Q: What does r2SCAN give for a zinc substitutional on niobium in cubic BaNbO3 (1-in-8 replacement) (remark: doubtful)?
A: The density of states N(E) averaged over approximately EF ± 0.4 eV is 0.283 states/eV per atom.

Q: What does HSE06 give for a zinc substitutional on cadmium (site 2 of 7) in triclinic MgCd7S4Se4 [P1] (1-in-14 replacement)?
A: The calculated max. energy gap near EF is 2.056 eV and the calculated energy of the lowest unoccupied state relative to the highest occupied state is 2.056 eV.

Q: What does HSEsol give for a gold substitutional on platinum (9-fold site) in hexagonal HfPtAl [P-62c] (1-in-12 replacement)?
A: The density of states N(E) averaged over approximately EF ± 0.4 eV is 0.268 states/eV per atom.

Q: What does AM05 give for Te substituting for P in Ga3N2P [Imm2] (1 in 5) (remark: doubtful: it includes the strain energy of another functional's geometry)?
A: The ΔE_sub is 2.12 eV.

Q: What does N12 give for neutral antisite germanium on the selenium sublattice in rhombohedral ordered GeSe0.5Te0.5 [R3m] (28-atom cell, chemical potentials of the pure elements) (remark: doubtful: it includes the strain energy of another functional's geometry)?
A: The energy of formation is 1.69 eV.

Task: estimate the r2SCAN result for tetragonal CoNi3Cu2Al6 [P4mm].
Answer: a-axis length 2.891 angstrom and lattice constant c 17.32 angstrom

Q: What does r2SCAN give for the neutral manganese vacancy in orthorhombic Mn2Zn5Ga [Pbam] (32-atom supercell)?
A: The density of states N(E) averaged over approximately EF ± 0.4 eV is 0.389 states/eV per atom, the spin polarization near the Fermi level is -32.96 %, the total spin magnetic moment of the cell is 22.09 μ_B and the maximum atom-resolved spin moment is 3.587 μ_B.

Task: estimate the r2SCAN+SOC result for the (11-20) face of trigonal CaAg2S2 [P-3m1] (10.3 Å thick film).
Answer: calculated minimum direct band gap 1.344 eV

Task: estimate the PBEsol+DMFT result for TaNbSi [Fmmm].
Answer: largest persistent d-electron local moment in the paramagnet 0.089 μ_B, highest instantaneous on-site magnetic moment of the d electrons 1.728 μ_B and quasiparticle mass renormalization 1.053

Task: estimate the r2SCAN result for the (010) face of monoclinic Cs2BaCd2O4 [C2/m] (7.9 Å thick film).
Answer: surface energy σ 0.47 J/m2

Q: What does RS-DDH give for monoclinic CaZrSi2O7 [C2]?
A: The calculated max. energy gap near EF is 7.760 eV and the calculated energy of the lowest unoccupied state relative to the highest occupied state is 7.760 eV.

Task: estimate the r2SCAN result for the neutral selenium vacancy in rhombohedral Y8As4PSe3 [R-3m] (32-atom supercell).
Answer: average outward relaxation of the first-neighbor shell around the defect -0.021 angstrom and maximum change in position of a host atom 0.040 angstrom

Q: What does LDA give for the (10-10) surface of Zr8NO2 [P-3m1] (17.5 Å film)?
A: The density of states N(E) averaged over approximately EF ± 0.2 eV is 0.846 states/eV per atom.

Task: estimate the HSE06 result for the (100) face of monoclinic Au3GaSn [P21/m] (10.9 Å thick film).
Answer: density of states N(E) averaged over approximately EF ± 0.2 eV 0.273 states/eV per atom

Task: estimate the SevenNet-l3i5 (machine-learned potential) result for Zr2TiCo3Cu6 [Fmmm].
Answer: ΔHf -0.16 eV/atom

Q: What does TM give for SrIr2As2 [I4/mmm] (remark: doubtful: it includes the strain energy of another functional's geometry)?
A: The ΔHf is -0.61 eV/atom.